Computed values

Compound, Space group, Method, Result, experimental value
rhombohedral Bi2 S2 Te1, R3m, r2SCAN+rVV10, energy above the convex hull 21 meV atom⁻¹; cohesive energy (E_coh) 3.13 eV atom⁻¹; mass density 7.03 g cm⁻³; DFT+SOC formation energy -0.270 eV atom⁻¹, -
orthorhombic O4 Sr1 Y2, Cmcm, DFT-r2SCAN, energy above the convex hull 32 meV atom⁻¹; cohesive energy (E_coh) 6.65 eV atom⁻¹; mass density 5.26 g cm⁻³, "O4 Sr1 Y2 (Pnma): density 5.28 g/cm³ (polycrystal, 298 K, 98.8% dense, geometric measurement)"